DFT results

Compound	Space group	Functional	Result
C4H10Cu2I2N2	C2/c	r2SCAN+rVV10	C11 20.5 GPa; C12 15.3 GPa; C13 6.8 GPa; C22 45.3 GPa; C23 16.4 GPa; C33 32.7 GPa
cubic AgMnCr4S8	F-43m, #216	DFT-r2SCAN	reflectivity at 450 nm 33 %; reflectivity at 550 nm 32 %; reflectivity at 633 nm 32 %; reflectivity at 650 nm 31 %